Task: estimate the MACE-MPA-0 (machine-learned potential) result for SiHfCN (P4/mmm).
Answer: bulk modulus B$_0$ 225 GPa

Q: What does PET-OMat-S (machine-learned potential) give for CuGaSSe (Cc)?
A: The E$_{form}$ is -0.52 eV per atom.